Relaxed structures from a DFT study of MoBr4 adsorbed on Mo(110) precovered with 10.7 CO per nm²

They can include metastable forms and reference structures, such as a clean host or a free molecule. Learned potentials proposed many of the starting structures, and made any amorphous part.

A slab (Br4C12Mo65O12), relaxed in rev-vdW-DF2 with the first 32 atoms held:
93
Lattice="10.9074 0 0 -3.6358 10.2836 0 0 0 27.5" pbc="T T F"
Mo 0 0 6
Mo 2.727 0 6
Mo 5.454 0 6
Mo 8.181 0 6
Mo -0.909 2.571 6
Mo 1.818 2.571 6
Mo 4.545 2.571 6
Mo 7.272 2.571 6
Mo -1.818 5.142 6
Mo 0.909 5.142 6
Mo 3.636 5.142 6
Mo 6.363 5.142 6
Mo -2.727 7.713 6
Mo 0 7.713 6
Mo 2.727 7.713 6
Mo 5.454 7.713 6
Mo 0.909 1.285 8.226
Mo 3.636 1.285 8.226
Mo 6.363 1.285 8.226
Mo 9.089 1.285 8.226
Mo 0 3.856 8.226
Mo 2.727 3.856 8.226
Mo 5.454 3.856 8.226
Mo 8.181 3.856 8.226
Mo -0.909 6.427 8.226
Mo 1.818 6.427 8.226
Mo 4.545 6.427 8.226
Mo 7.272 6.427 8.226
Mo -1.818 8.998 8.226
Mo 0.909 8.998 8.226
Mo 3.636 8.998 8.226
Mo 6.363 8.998 8.226
Mo 10.001 2.559 10.445
Mo 6.381 5.119 10.443
Mo 9.081 5.129 10.432
Mo 0.91 5.162 10.416
Mo -0.003 7.72 10.441
Mo 2.709 7.732 10.412
Mo 8.179 7.707 10.434
Mo 2.727 0.007 10.515
Mo 5.45 -0.001 10.476
Mo 8.176 0.003 10.47
Mo 10.894 0 10.459
Mo 1.841 2.598 10.459
Mo 4.554 2.561 10.451
Mo 7.285 2.551 10.464
Mo 3.648 5.156 10.471
Mo 5.431 7.688 10.451
Mo -0.033 3.875 12.634
Mo 2.692 3.86 12.617
Mo -0.899 6.443 12.633
Mo 4.533 6.463 12.591
Mo -1.819 9.014 12.641
Mo 6.377 1.285 12.711
Mo 0.892 1.377 12.69
Mo 5.457 3.853 12.658
Mo 8.213 3.855 12.696
Mo 1.799 6.401 12.675
Mo 7.294 6.448 12.663
Mo 3.668 9.012 12.717
Mo 6.382 9.008 12.654
Mo 3.644 1.238 12.77
Mo 9.138 1.279 12.763
Mo 0.946 8.961 12.758
C -0.472 9.836 14.102
C -3.568 10.243 14.064
C 4.745 4.654 14.364
C 5.661 1.796 14.531
C 7.546 4.461 14.515
C 6.688 7.145 14.453
C 8.486 1.742 14.631
C -0.504 3.998 14.61
C 1.903 5.753 14.593
C -1.221 6.826 14.591
C 1.674 8.532 14.606
C 4.379 9.116 14.617
Br 2.331 2.357 14.789
O -0.825 9.771 15.342
O -3.364 10.187 15.331
O 4.546 4.952 15.479
O 6.514 7.328 15.591
O 5.449 1.954 15.667
O 7.401 4.593 15.663
O 1.886 5.535 15.731
O -1.279 6.948 15.741
O 4.605 9.201 15.75
O 8.348 1.843 15.778
O -0.625 4.05 15.76
O 1.801 8.454 15.757
Mo 1.616 0.073 16.762
Br 0.207 1.735 17.789
Br 3.545 0.851 18.005
Br -2.55 8.479 18.099

A slab (Br4C12Mo65O12), relaxed in rev-vdW-DF2 with the first 32 atoms held:
93
Lattice="10.9074 0 0 -3.6358 10.2836 0 0 0 27.5" pbc="T T F"
Mo 0 0 6
Mo 2.727 0 6
Mo 5.454 0 6
Mo 8.181 0 6
Mo -0.909 2.571 6
Mo 1.818 2.571 6
Mo 4.545 2.571 6
Mo 7.272 2.571 6
Mo -1.818 5.142 6
Mo 0.909 5.142 6
Mo 3.636 5.142 6
Mo 6.363 5.142 6
Mo -2.727 7.713 6
Mo 0 7.713 6
Mo 2.727 7.713 6
Mo 5.454 7.713 6
Mo 0.909 1.285 8.226
Mo 3.636 1.285 8.226
Mo 6.363 1.285 8.226
Mo 9.089 1.285 8.226
Mo 0 3.856 8.226
Mo 2.727 3.856 8.226
Mo 5.454 3.856 8.226
Mo 8.181 3.856 8.226
Mo -0.909 6.427 8.226
Mo 1.818 6.427 8.226
Mo 4.545 6.427 8.226
Mo 7.272 6.427 8.226
Mo -1.818 8.998 8.226
Mo 0.909 8.998 8.226
Mo 3.636 8.998 8.226
Mo 6.363 8.998 8.226
Mo 5.457 0.005 10.449
Mo -0.906 2.564 10.433
Mo 7.28 2.563 10.433
Mo -1.81 5.139 10.43
Mo 0.909 5.125 10.426
Mo 0.009 7.705 10.449
Mo -0.903 10.281 10.442
Mo 10.905 0.001 10.456
Mo 1.824 2.563 10.459
Mo 4.547 2.586 10.469
Mo 3.627 5.144 10.455
Mo 6.372 5.138 10.468
Mo 2.742 7.723 10.452
Mo 5.438 7.715 10.452
Mo 8.161 7.704 10.47
Mo 4.546 10.272 10.467
Mo 5.46 3.857 12.607
Mo 1.847 6.438 12.649
Mo 7.282 6.428 12.615
Mo 0.902 1.3 12.703
Mo 3.634 1.27 12.701
Mo 6.351 1.295 12.676
Mo 9.058 1.307 12.681
Mo -0.014 3.884 12.679
Mo 2.698 3.863 12.738
Mo 8.185 3.862 12.675
Mo -0.917 6.434 12.695
Mo 4.519 6.442 12.664
Mo -1.815 9.008 12.682
Mo 0.894 8.988 12.67
Mo 3.621 8.978 12.731
Mo 6.33 9.025 12.74
C 5.489 1.836 14.426
C 8.222 2.008 14.406
C 1.459 4.246 14.388
C -0.984 4.436 14.397
C 7.274 4.503 14.353
C 1.241 6.983 14.443
C 5.783 10.138 14.405
C 2.813 1.754 14.484
C 0.138 1.912 14.483
C -1.654 7.054 14.476
C 0.155 9.471 14.501
C -2.512 9.61 14.476
Br 4.207 4.595 14.835
Br 6.072 7.34 14.822
Mo 3.441 7.112 14.983
Br 3.021 9.507 15.298
O -1.16 4.527 15.547
O 7.06 4.662 15.493
O 2.667 1.871 15.634
O -0.034 2.049 15.622
O 5.351 2.014 15.575
O 8.071 2.15 15.555
O 1.418 4.364 15.555
O -1.853 7.143 15.621
O -2.636 9.721 15.628
O 5.741 10.164 15.577
O 1.266 7.058 15.654
O 0.002 9.561 15.651
Br 4.009 6.753 17.403

A slab (Br4C12Mo65O12), relaxed in rev-vdW-DF2 with the first 32 atoms held:
93
Lattice="10.9074 0 0 -3.6358 10.2836 0 0 0 27.5" pbc="T T F"
Mo 0 0 6
Mo 2.727 0 6
Mo 5.454 0 6
Mo 8.181 0 6
Mo -0.909 2.571 6
Mo 1.818 2.571 6
Mo 4.545 2.571 6
Mo 7.272 2.571 6
Mo -1.818 5.142 6
Mo 0.909 5.142 6
Mo 3.636 5.142 6
Mo 6.363 5.142 6
Mo -2.727 7.713 6
Mo 0 7.713 6
Mo 2.727 7.713 6
Mo 5.454 7.713 6
Mo 0.909 1.285 8.226
Mo 3.636 1.285 8.226
Mo 6.363 1.285 8.226
Mo 9.089 1.285 8.226
Mo 0 3.856 8.226
Mo 2.727 3.856 8.226
Mo 5.454 3.856 8.226
Mo 8.181 3.856 8.226
Mo -0.909 6.427 8.226
Mo 1.818 6.427 8.226
Mo 4.545 6.427 8.226
Mo 7.272 6.427 8.226
Mo -1.818 8.998 8.226
Mo 0.909 8.998 8.226
Mo 3.636 8.998 8.226
Mo 6.363 8.998 8.226
Mo 8.179 0.003 10.446
Mo 10.891 0.024 10.437
Mo 4.52 2.547 10.432
Mo 1.808 2.574 10.434
Mo 3.638 5.144 10.442
Mo 6.378 5.177 10.434
Mo 0.013 7.696 10.416
Mo 5.446 7.733 10.418
Mo 1.837 10.268 10.449
Mo 7.253 2.557 10.495
Mo 9.984 2.558 10.515
Mo -1.812 5.127 10.464
Mo 0.892 5.143 10.467
Mo -2.701 7.723 10.486
Mo 2.725 7.701 10.452
Mo -0.902 10.277 10.487
Mo 3.672 1.308 12.62
Mo 6.364 1.322 12.626
Mo 7.207 6.451 12.599
Mo -1.824 8.981 12.617
Mo 0.987 1.223 12.736
Mo 0.007 3.783 12.669
Mo 2.708 3.85 12.67
Mo 5.413 3.898 12.699
Mo 8.138 3.884 12.72
Mo 1.823 6.431 12.696
Mo 4.533 6.433 12.684
Mo 0.931 9.014 12.678
Mo 3.676 9.013 12.658
Mo 6.344 8.995 12.66
Mo 9.133 1.285 12.766
Mo -0.937 6.388 12.78
C -0.299 2.121 14.129
C -1.3 4.756 14.13
C 6.285 5.038 14.173
C 4.446 2.994 14.284
C -1.659 7.318 14.44
C 1.564 0.517 14.539
C 1.918 4.3 14.465
C 1.147 7.098 14.497
C 0.724 9.935 14.465
C 3.958 6.53 14.639
C 6.343 8.703 14.684
C 3.446 9.314 14.661
Br 7.677 2.112 14.81
O 6.629 5.436 15.246
O -0.323 2.341 15.393
O 4.285 2.749 15.431
O -1.356 4.617 15.403
O -1.893 7.589 15.55
O 1.693 4.386 15.604
O 0.998 7.236 15.647
O 0.711 10.229 15.592
O 1.682 0.294 15.671
O 3.845 6.487 15.788
O 6.337 8.564 15.829
O 3.395 9.413 15.811
Mo 9.635 3.26 16.817
Br 7.622 4.097 17.845
Br 9.353 1.073 17.85
Br 0.328 4.151 18.32

A slab (Br4C12Mo65O12, net moment 0.9 μB), relaxed in rev-vdW-DF2 with the first 32 atoms held:
93
Lattice="10.9074 0 0 -3.6358 10.2836 0 0 0 27.5" pbc="T T F"
Mo 0 0 6
Mo 2.727 0 6
Mo 5.454 0 6
Mo 8.181 0 6
Mo -0.909 2.571 6
Mo 1.818 2.571 6
Mo 4.545 2.571 6
Mo 7.272 2.571 6
Mo -1.818 5.142 6
Mo 0.909 5.142 6
Mo 3.636 5.142 6
Mo 6.363 5.142 6
Mo -2.727 7.713 6
Mo 0 7.713 6
Mo 2.727 7.713 6
Mo 5.454 7.713 6
Mo 0.909 1.285 8.226
Mo 3.636 1.285 8.226
Mo 6.363 1.285 8.226
Mo 9.089 1.285 8.226
Mo 0 3.856 8.226
Mo 2.727 3.856 8.226
Mo 5.454 3.856 8.226
Mo 8.181 3.856 8.226
Mo -0.909 6.427 8.226
Mo 1.818 6.427 8.226
Mo 4.545 6.427 8.226
Mo 7.272 6.427 8.226
Mo -1.818 8.998 8.226
Mo 0.909 8.998 8.226
Mo 3.636 8.998 8.226
Mo 6.363 8.998 8.226
Mo 8.195 0.003 10.425
Mo -0.901 2.568 10.434
Mo 7.277 2.562 10.429
Mo -1.808 5.133 10.431
Mo -0.006 7.707 10.447
Mo 2.72 7.694 10.45
Mo -0.906 10.278 10.441
Mo 1.827 10.278 10.446
Mo 1.815 2.572 10.457
Mo 4.545 2.592 10.47
Mo 0.921 5.143 10.47
Mo 6.367 5.132 10.47
Mo 3.627 5.155 10.456
Mo 5.448 7.717 10.455
Mo 8.164 7.701 10.471
Mo -3.627 10.278 10.459
Mo 5.458 3.837 12.616
Mo 7.275 6.411 12.604
Mo 3.631 8.954 12.646
Mo 0.889 1.277 12.704
Mo 3.625 1.273 12.681
Mo 6.351 1.284 12.691
Mo 9.057 1.28 12.678
Mo 8.18 3.844 12.674
Mo -0.028 3.873 12.681
Mo 2.695 3.871 12.744
Mo -0.922 6.429 12.674
Mo 1.821 6.449 12.733
Mo 4.515 6.437 12.672
Mo -1.808 8.998 12.702
Mo 0.909 9.013 12.664
Mo 6.339 9.008 12.742
C 8.204 2.004 14.394
C 1.465 3.97 14.412
C -0.962 4.414 14.412
C 7.277 4.481 14.356
C -1.691 7.048 14.439
C 2.874 9.319 14.425
C 5.537 10.031 14.382
C 2.822 1.686 14.485
C 5.514 1.749 14.476
C 0.043 1.769 14.485
C 0.202 9.489 14.508
C -2.549 9.592 14.485
Br 4.202 4.665 14.833
Br 6.187 7.336 14.842
Mo 3.553 7.235 15.023
Br 1.169 6.77 15.311
O 8.057 2.136 15.544
O 7.055 4.627 15.495
O 5.406 10.031 15.549
O 2.674 1.751 15.637
O -0.146 1.879 15.624
O 5.364 1.898 15.622
O 1.427 3.983 15.583
O -1.147 4.503 15.561
O -1.899 7.121 15.588
O 2.834 9.266 15.642
O -2.713 9.685 15.635
O 0.058 9.59 15.657
Br 4.091 6.846 17.439

A slab (Br4C12Mo65O12, net moment 1.7 μB), relaxed in rev-vdW-DF2 with the first 32 atoms held:
93
Lattice="10.9074 0 0 -3.6358 10.2836 0 0 0 27.5" pbc="T T F"
Mo 0 0 6
Mo 2.727 0 6
Mo 5.454 0 6
Mo 8.181 0 6
Mo -0.909 2.571 6
Mo 1.818 2.571 6
Mo 4.545 2.571 6
Mo 7.272 2.571 6
Mo -1.818 5.142 6
Mo 0.909 5.142 6
Mo 3.636 5.142 6
Mo 6.363 5.142 6
Mo -2.727 7.713 6
Mo 0 7.713 6
Mo 2.727 7.713 6
Mo 5.454 7.713 6
Mo 0.909 1.285 8.226
Mo 3.636 1.285 8.226
Mo 6.363 1.285 8.226
Mo 9.089 1.285 8.226
Mo 0 3.856 8.226
Mo 2.727 3.856 8.226
Mo 5.454 3.856 8.226
Mo 8.181 3.856 8.226
Mo -0.909 6.427 8.226
Mo 1.818 6.427 8.226
Mo 4.545 6.427 8.226
Mo 7.272 6.427 8.226
Mo -1.818 8.998 8.226
Mo 0.909 8.998 8.226
Mo 3.636 8.998 8.226
Mo 6.363 8.998 8.226
Mo 5.442 0.007 10.417
Mo 7.261 2.579 10.417
Mo 9.078 5.15 10.418
Mo -0.012 7.721 10.418
Mo 8.18 0 10.488
Mo -0.909 2.571 10.488
Mo 1.837 2.557 10.456
Mo 4.548 2.568 10.458
Mo 0.909 5.142 10.488
Mo 3.655 5.128 10.456
Mo 6.366 5.14 10.459
Mo -2.724 7.71 10.459
Mo 2.727 7.713 10.488
Mo 5.473 7.699 10.458
Mo -3.617 10.269 10.458
Mo -0.906 10.281 10.459
Mo 9.064 1.302 12.625
Mo -0.027 3.873 12.626
Mo 1.791 6.445 12.626
Mo 3.61 9.015 12.625
Mo 0.918 1.28 12.685
Mo 3.655 1.27 12.711
Mo 6.364 1.282 12.658
Mo 5.473 3.841 12.711
Mo 2.735 3.851 12.684
Mo 8.181 3.853 12.661
Mo -0.908 6.424 12.662
Mo 4.553 6.42 12.685
Mo 7.291 6.412 12.714
Mo -1.799 8.983 12.714
Mo 0.91 8.995 12.661
Mo 6.371 8.992 12.687
C -0.056 1.95 14.319
C 1.776 4.525 14.326
C 3.594 7.112 14.319
C 5.418 9.663 14.337
C 2.949 1.766 14.55
C 4.766 4.335 14.549
C 6.598 6.894 14.567
C -2.488 9.471 14.566
C 6.147 1.423 14.683
C 7.948 3.998 14.687
C -1.114 6.559 14.692
C 0.683 9.151 14.687
O -0.444 2.208 15.401
O 1.41 4.782 15.415
O 3.22 7.389 15.4
O 5.049 9.922 15.423
O 2.754 1.904 15.691
O 4.57 4.473 15.691
O 6.404 7.024 15.707
O -2.676 9.611 15.706
O 6.078 1.468 15.837
O 7.868 4.045 15.839
O -1.182 6.602 15.845
O 0.608 9.205 15.839
Br 0.649 2.942 18.444
Br 2.873 6.11 18.444
Br 4.501 2.601 18.698
Mo 2.629 3.917 19.28
Br 2.482 4.021 21.648

A slab (Br4C12Mo65O12), relaxed in rev-vdW-DF2 with the first 32 atoms held:
93
Lattice="10.9074 0 0 -3.6358 10.2836 0 0 0 27.5" pbc="T T F"
Mo 0 0 6
Mo 2.727 0 6
Mo 5.454 0 6
Mo 8.181 0 6
Mo -0.909 2.571 6
Mo 1.818 2.571 6
Mo 4.545 2.571 6
Mo 7.272 2.571 6
Mo -1.818 5.142 6
Mo 0.909 5.142 6
Mo 3.636 5.142 6
Mo 6.363 5.142 6
Mo -2.727 7.713 6
Mo 0 7.713 6
Mo 2.727 7.713 6
Mo 5.454 7.713 6
Mo 0.909 1.285 8.226
Mo 3.636 1.285 8.226
Mo 6.363 1.285 8.226
Mo 9.089 1.285 8.226
Mo 0 3.856 8.226
Mo 2.727 3.856 8.226
Mo 5.454 3.856 8.226
Mo 8.181 3.856 8.226
Mo -0.909 6.427 8.226
Mo 1.818 6.427 8.226
Mo 4.545 6.427 8.226
Mo 7.272 6.427 8.226
Mo -1.818 8.998 8.226
Mo 0.909 8.998 8.226
Mo 3.636 8.998 8.226
Mo 6.363 8.998 8.226
Mo 4.553 2.569 10.43
Mo 7.272 2.556 10.426
Mo 6.372 5.135 10.448
Mo -2.723 7.719 10.449
Mo 5.46 7.711 10.442
Mo -0.9 10.276 10.434
Mo 1.822 10.278 10.434
Mo 0.004 0.016 10.469
Mo 1.828 2.567 10.468
Mo 9.991 2.574 10.455
Mo 0.894 5.146 10.453
Mo 3.617 5.134 10.469
Mo -1.802 5.153 10.453
Mo 0.003 7.702 10.468
Mo 2.725 7.715 10.456
Mo 4.552 10.278 10.46
Mo 0.919 1.289 12.606
Mo 2.741 3.859 12.615
Mo 3.643 1.293 12.675
Mo 6.351 1.317 12.68
Mo 9.064 1.299 12.738
Mo -0.022 3.873 12.664
Mo 5.447 3.868 12.693
Mo 8.213 3.872 12.652
Mo -0.921 6.413 12.735
Mo 4.552 6.441 12.681
Mo 7.259 6.422 12.668
Mo 1.792 6.456 12.739
Mo -1.826 9.01 12.678
Mo 0.881 9.021 12.681
Mo 3.633 9.017 12.704
Mo 6.365 8.987 12.701
C 7.825 1.701 14.384
C 2.733 1.934 14.353
C 5.38 1.873 14.396
C 7.618 4.439 14.442
C 1.265 7.58 14.405
C -2.679 9.552 14.432
C 0.053 9.723 14.409
C 4.725 4.496 14.478
C 6.548 6.922 14.504
C 3.877 7.054 14.48
C 5.551 9.486 14.483
C 2.88 9.641 14.485
Br -0.331 2.03 14.833
Br 1.541 4.776 14.823
Mo -1.089 4.549 14.986
Br -1.49 6.944 15.306
O 5.205 1.965 15.546
O 2.519 2.093 15.493
O 7.784 1.824 15.55
O 4.531 4.588 15.623
O 3.759 7.169 15.632
O 1.23 7.604 15.577
O 5.407 9.609 15.633
O -2.817 9.73 15.58
O 2.711 9.78 15.624
O -0.096 9.867 15.558
O 7.646 4.514 15.653
O 6.398 7.02 15.653
Br -0.522 4.183 17.405

A slab (Br4C12Mo65O12, net moment 1.7 μB), relaxed in rev-vdW-DF2 with the first 32 atoms held:
93
Lattice="10.9074 0 0 -3.6358 10.2836 0 0 0 27.5" pbc="T T F"
Mo 0 0 6
Mo 2.727 0 6
Mo 5.454 0 6
Mo 8.181 0 6
Mo -0.909 2.571 6
Mo 1.818 2.571 6
Mo 4.545 2.571 6
Mo 7.272 2.571 6
Mo -1.818 5.142 6
Mo 0.909 5.142 6
Mo 3.636 5.142 6
Mo 6.363 5.142 6
Mo -2.727 7.713 6
Mo 0 7.713 6
Mo 2.727 7.713 6
Mo 5.454 7.713 6
Mo 0.909 1.285 8.226
Mo 3.636 1.285 8.226
Mo 6.363 1.285 8.226
Mo 9.089 1.285 8.226
Mo 0 3.856 8.226
Mo 2.727 3.856 8.226
Mo 5.454 3.856 8.226
Mo 8.181 3.856 8.226
Mo -0.909 6.427 8.226
Mo 1.818 6.427 8.226
Mo 4.545 6.427 8.226
Mo 7.272 6.427 8.226
Mo -1.818 8.998 8.226
Mo 0.909 8.998 8.226
Mo 3.636 8.998 8.226
Mo 6.363 8.998 8.226
Mo 2.724 0.028 10.442
Mo 10.007 2.537 10.424
Mo 0.903 5.132 10.438
Mo 9.075 5.103 10.441
Mo 6.353 5.166 10.45
Mo 4.542 10.246 10.438
Mo -3.632 10.278 10.443
Mo 5.439 0.011 10.472
Mo 1.814 2.578 10.456
Mo 4.531 2.597 10.457
Mo 7.267 2.559 10.489
Mo 3.627 5.153 10.459
Mo -2.722 7.727 10.47
Mo 0.005 7.722 10.479
Mo 2.735 7.712 10.467
Mo 5.468 7.703 10.459
Mo 6.404 1.294 12.601
Mo 8.234 3.877 12.609
Mo 0.909 9.03 12.632
Mo 3.636 9.045 12.606
Mo 0.937 1.335 12.696
Mo 3.62 1.296 12.699
Mo 9.152 1.351 12.682
Mo 0.051 3.931 12.667
Mo 2.736 3.912 12.71
Mo 5.455 3.87 12.684
Mo 7.314 6.405 12.693
Mo -0.846 6.483 12.688
Mo 1.884 6.506 12.721
Mo 4.587 6.455 12.707
Mo -1.871 9.001 12.702
Mo 6.363 9.021 12.706
C 4.606 0.637 14.337
C -0.1 7.522 14.276
C 6.368 3.211 14.36
C 8.278 5.745 14.364
C 5.243 9.34 14.367
C 5.478 6.171 14.519
C -2.828 8.803 14.523
C 1.626 1.295 14.621
C 9.428 1.957 14.606
C 3.513 3.645 14.571
C 0.46 4.404 14.608
C 2.72 6.719 14.555
O 5.034 0.417 15.41
O 0.093 7.906 15.383
O 4.707 9.395 15.412
O 6.693 2.974 15.46
O 8.555 5.474 15.472
O 9.518 2.167 15.743
O 3.718 3.583 15.715
O 0.595 4.581 15.747
O 5.684 6.094 15.664
O 2.889 6.864 15.699
O -2.996 8.673 15.67
O 1.815 1.292 15.765
Br -0.987 6.693 18.335
Br 2.134 8.998 18.303
Br 2.548 5.151 18.702
Mo 1.189 7.022 19.181
Br 1.044 7.259 21.54
